Calculations on TaWIr6 (P-6m2) with DFT (PBEsol) yield a bulk elastic modulus of 372 GPa.
With HSE06 hybrid DFT, we obtain for CaAg5Ga (I-4m2) a D(E) averaged from about 0.2 eV below to about 0.2 eV above EF of 0.295 states/eV per atom.
With r2SCAN meta-GGA, we obtain for Ta5VSn6 (C2/m) a V/N of 22.5 A^3/atom.
With OFR2, we obtain for RhCu2Al4 (Cmmm) a ΔEf of -0.50 eV per atom.
Calculations on TiNi5 (Cmmm) (-1% uniaxial strain along [001]) with DFT-LDA yield a D(E) averaged from about 0.2 eV below to about 0.2 eV above EF of 0.987 states/eV per atom, an energy relative to the unstrained structure of 0.590 meV atom⁻¹ and a σ (uniaxial, tension positive) of -1.703 GPa.
With DFT (PBEsol), we obtain for VW3CN3 (Pmm2) a D(E) averaged from about 0.2 eV below to about 0.2 eV above EF of 0.416 states/eV per atom, a G_Hill of 246.5 GPa, a VRH Young's modulus of 611.0 GPa, a νH of 0.239, an isotropic aggregate VP of 7.162 km/s and a vt (polycrystal) of 4.192 km/s.
Calculations on PtAu2In (I-4m2) with r2SCAN+SOC yield a V/N of 17.4 A^3/atom.
With HSE06 hybrid DFT, we obtain for NaZnSb (sodium zinc antimonide) (F-43m) a computed smallest valence-to-conduction band gap at the same k-point of 0.806 eV.
With HSE06 hybrid DFT, we obtain for MgIr2Ga (P4/mmm) (-1.5% (100) biaxial strain) a V/N of 13.7 A^3/atom.
With r2SCAN meta-GGA, we obtain for NbVMo2 (P4/mmm) a V/N of 15.6 A^3/atom.
Calculations on CaSnO2S (P4mm) with DD-RSH-CAM yield a computed bandgap energy of 2.33 eV.
Calculations on Cd2Zn2SeTe3 (Cm) with DFT (PBEsol) yield a ΔEf of -0.43 eV per atom.